Computed values

PBEsol predicts that CSi (No. 216) (triaxial tension, σ1 = σ2 = σ3) (remark: not checked against measurements) has an ideal hydrostatic tensile strength (first peak of the true stress) of 38.9 GPa and an engineering mean linear strain at the peak stress of 16 %.